With rMS-RPBEl, we obtain for the (11-20) surface of Mg4IrPtSi2 [P-6m2] (10.5 Å slab) a work function Φ of 4.16 eV.
With SCAN+rVV10, we obtain for a neutral Ga vacancy (site 2 of 3) in Ga3AlP3As [Pmm2] (32-atom cell, from the pure elements) (remark: doubtful: it includes the strain energy of another functional's geometry) a defect formation energy of 4.59 eV.
Calculations on Ta2MnOs [P4/mmm] with MS-PBEl yield a density of states within about 0.4 eV of the Fermi energy of 0.666 states/eV per atom and a largest atomic spin magnetic moment of 0.000 Bohr magnetons.
Calculations on P_S (next to 1 Hf and 2 Zr) in a sheet of HfZrTaS6 (1 out of 18) with BEEF-vdW yield a ΔE_sub of 1.82 eV.
Calculations on the (010) surface of Ga4NP2As [Cm] (3.7 Å slab) with DFT-LDA yield an electron affinity (EA) of 3.68 eV.
With optPBE-vdW, we obtain for La2Ti13Se12 [P1] (pair in the middle configuration) a density of states within about 0.4 eV of the Fermi energy of 0.793 states/eV per atom.
With r²SCAN, we obtain for a neutral Al vacancy in Y3ZnAl2 [P4/mmm] (24-atom cell, from the pure elements) a defect formation energy of 1.43 eV.
With HSE, we obtain for V_Cs⁰ in CsAuTe2Se [C2/c] (40-atom supercell) a computed largest Eg near the Fermi energy of 1.134 eV and a computed energy of the lowest unoccupied state relative to the highest occupied state of 0.000 eV.
With HSE, we obtain for HfAgCu [P4/mmm] a mean atomic volume of 16.9 Å3/atom.
With GGA-PBEsol, we obtain for BaY2O4 [Fd-3m] a computed largest Eg near the Fermi energy of 3.336 eV and a computed energy of the lowest unoccupied state relative to the highest occupied state of 3.336 eV.
With HISS, we obtain for the (11-20) surface of IrCo2NiGa4 [R-3m] (10.3 Å slab) a magnetization M of 0.41 Bohr magnetons per atom.
With PET-OMat-S (machine-learned potential), we obtain for LaYSc2Zn2In2 [P-4m2] a Voigt–Reuss–Hill shear modulus of 25.26 GPa, a Hill-averaged Young's modulus of 66.07 GPa, a highest Γ-point phonon frequency of the simulation cell of 195.0 cm-1, a Hill-averaged Poisson ratio of 0.307, a longitudinal sound speed in the polycrystalline material of 3.956 km s⁻¹ and a transverse acoustic velocity vT in polycrystalline form of 2.086 km s⁻¹.
With HSE, we obtain for a neutral Zn-on-Cd antisite in Cd2Zn3SSe4 [C2] (40-atom cell) a computed largest Eg near the Fermi energy of 2.046 eV and a computed energy of the lowest unoccupied state relative to the highest occupied state of 2.046 eV.
Calculations on a neutral Mg vacancy (site 2 of 4) in Mg9In2Sn [P4/mmm] (24-atom cell, from the pure elements) with HSE (remark: doubtful: it includes the strain energy of another functional's geometry) yield a defect formation energy of 0.84 eV.
With DFT-LDA, we obtain for Al substituting for Si (site 2 of 2) in Mg3Y2Si3N8 [Pm] (1 in 6) (remark: doubtful: it includes the strain energy of another functional's geometry) a ΔE_sub of 1.39 eV.
Calculations on Bi_Au⁰ (site 2 of 2) in AuBiO2 [C2/m] (32 atoms per supercell, pure elements as reference) with GGA-PBEsol (remark: doubtful) yield a defect formation energy of -0.13 eV.